Computed values

Formula; System; Functional; Smallest interatomic distance between non-bonded adsorbate W and surface O atoms [Å]; Largest change in W-F bond length on adsorption [Å]
WF6-adsorbed α-quartz SiO2 (0001) surface, 9.7 geminal silanol groups/nm²; coverage 0.70 per nm², intact; r²SCAN+rVV10; 3.73; 0.010